Within r2SCAN shifted to the HSE06 gap, In4ZnCdO8 (space group R3m, #160) is found to have a long-wavelength refractive index of 2.01, an electronic dielectric constant of 4.04, a n(589 nm) of 2.11, a birefringence Δn at long wavelengths of 0.026, a birefringence Δn at 589 nm of 0.030 and a photon energy hν at the 1 per micron onset of direct absorption of 2.46 eV.
Ag2BaF8 (space group I-4, #82) was studied in r2SCAN shifted to the HSE06 gap, where its long-wavelength refractive index equals 1.72, its electronic dielectric constant equals 2.97, its n(589 nm) equals 1.77, its birefringence Δn at long wavelengths equals 0.230, its birefringence Δn at 589 nm equals 0.261 and its Abbe value equals 21.